{"formula": "CaLaY₂Ru", "sg": "P4/mmm", "case": "neutral vacant calcium site, 30-site supercell, all Δμ = 0 relative to the elemental phases", "xc": "r²SCAN", "E_form [eV]": 1.10}
{"formula": "MgAg12Sn3", "sg": "P4/mmm", "case": "neutral Ag vacancy (site 4 of 5), 32-atom cell, from the pure elements", "xc": "PET-OMat-S (machine-learned potential)", "E_form [eV]": 0.55}
{"formula": "Ba₂Sr₂Ca₃", "sg": "R3̄m", "case": "neutral strontium-on-calcium antisite defect (next to 2 Ba and 6 Sr), 28-site supercell, all Δμ = 0 relative to the elemental phases", "xc": "PET-MAD-S 1.6 (machine-learned potential)", "E_form [eV]": -0.03}
{"formula": "V₄Cr₂Mn₃", "sg": "P3̄m1", "case": "neutral vanadium-on-chromium antisite defect, 36-site supercell, all Δμ = 0 relative to the elemental phases", "xc": "GGA-PBEsol", "E_form [eV]": -0.09}
{"formula": "Pb₄S₂SeTe", "sg": "Pm", "case": "neutral vacant lead site (next to 1 S, 4 Se and 1 Te), 32-site supercell, all Δμ = 0 relative to the elemental phases", "xc": "SG4", "remark": "doubtful: it includes the strain energy of another functional's geometry", "E_form [eV]": 2.20}
{"formula": "NaAlSi", "sg": "P4/nmm", "case": "neutral aluminum-on-sodium antisite defect, 24-site supercell, all Δμ = 0 relative to the elemental phases", "xc": "DFT-LDA", "remark": "doubtful: it includes the strain energy of another functional's geometry", "E_form [eV]": 1.41}
{"formula": "Mg3Pd4Al", "sg": "I4/mmm", "case": "neutral Pd vacancy, 32-atom cell, from the pure elements", "xc": "optB86b-vdW", "remark": "doubtful: it includes the strain energy of another functional's geometry", "E_form [eV]": 1.73}
{"formula": "Ca₃HfPd₄", "sg": "P4/mmm", "case": "neutral vacant palladium site (8-fold site), 32-site supercell, all Δμ = 0 relative to the elemental phases", "xc": "LAK", "remark": "doubtful: it includes the strain energy of another functional's geometry", "E_form [eV]": 1.20}
{"formula": "ordered PtSe₁.₆Te₀.₄", "sg": "P3m1", "case": "neutral vacant selenium site (site 8 of 8), 45-site supercell, all Δμ = 0 relative to the elemental phases", "xc": "HSE06+D3(BJ)", "remark": "doubtful: it includes the strain energy of another functional's geometry", "E_form [eV]": 2.42}
{"formula": "ordered Mg₀.₅Zn₀.₅Se", "sg": "Cm", "case": "neutral oxygen interstitial, 24-site supercell, all Δμ = 0 relative to the elemental phases", "xc": "SCAN", "remark": "doubtful: it includes the strain energy of another functional's geometry", "E_form [eV]": -0.95}
{"formula": "P", "sg": "Amm2", "case": "neutral single vacancy (site 3 of 4), 24-site supercell, all Δμ = 0 relative to the elemental phases", "xc": "DFT-LDA", "remark": "doubtful: it includes the strain energy of another functional's geometry", "E_form [eV]": 1.86}
{"formula": "KNa₂Ag₃P₂", "sg": "R3̄m", "case": "neutral sodium-on-potassium antisite defect, 32-site supercell, all Δμ = 0 relative to the elemental phases", "xc": "GGA-PBEsol", "E_form [eV]": 0.45}